crystal	case	method	remark	binding energy of occupied level 7, counted from the highest, with levels of like energy grouped [eV]	binding energy of occupied level 8, counted from the highest, with levels of like energy grouped [eV]	binding energy of occupied level 9, counted from the highest, with levels of like energy grouped [eV]	binding energy of occupied level 10, counted from the highest, with levels of like energy grouped [eV]	binding energy of occupied level 11, counted from the highest, with levels of like energy grouped [eV]	binding energy of occupied level 12, counted from the highest, with levels of like energy grouped [eV]
gaseous La(NMe2)3	name: tris(dimethylamido)lanthanum	G0W0@ωB97X-D3(BJ)//ωB97X-D3(BJ)	not checked against measurements	13.3	14.5	14.9	15.5	19.2	22.3
gaseous WF5(SH)	name: pentafluoro(sulfanyl)tungsten	G0W0@ωB97X-D3(BJ)//ωB97X-D3(BJ)	not checked against measurements	15.8	16.6	17.5	18.2	18.5	19.2
gaseous GeFBr2	name: dibromofluorogermyl radical	G0W0@ωB97X-D3(BJ)//ωB97X-D3(BJ)	not checked against measurements	13.2	15.0	15.4	15.5	18.2	18.6
gaseous MoCl2(CO)3	name: tricarbonyldichloromolybdenum	G0W0@ωB97X-D3(BJ)//ωB97X-D3(BJ)	not checked against measurements; a ground state's spin is unsure	12.5	13.1	15.5	15.9	16.5	17.2